monoclinic ZrO2 (P21/c), vacancy on O's site, fourfold O site, charge +2; HSE06 (partly with r²SCAN force constants) + T-matrix (remark: not checked against measurements; the defect's scattering is probably a little low; a charged defect's resonance can depend on the cell's size; the host's anharmonic force constants fit less well than usual; a lower structure may have been missed; this charge state may not be the stable one); lowest frequency of resonant phonon scattering, identified from phase shifts, sharp or broad: 5.7 THz
GaAs, arsenic monovacancy (V_As), charge state +1; r²SCAN + T-matrix (remark: not checked against measurements; the defect's scattering is probably a little low; a charged defect's resonance can depend on the cell's size; a lower structure may have been missed; this charge state may not be the stable one); lowest frequency of resonant phonon scattering, identified from phase shifts, sharp or broad: 1.6 THz
4H-SiC (P6_3mc, hexagonal), Ga dopant on a C site (Ga_C), 4H, hexagonal C site, charge state -1; HSE06 (partly with r²SCAN force constants) + T-matrix (remark: not checked against measurements; the defect's scattering is probably a little low; a charged defect's resonance can depend on the cell's size); lowest frequency of resonant phonon scattering, identified from phase shifts, sharp or broad: 5.0 THz
beta-Ga2O3 (C2/m, monoclinic), Au dopant on a Ga site (Au_Ga), octahedrally coordinated Ga site, q = +2; r²SCAN + T-matrix (remark: not checked against measurements; the defect's scattering is probably a little low; a charged defect's resonance can depend on the cell's size); lowest frequency of resonant phonon scattering, identified from phase shifts, sharp or broad: 5.7 THz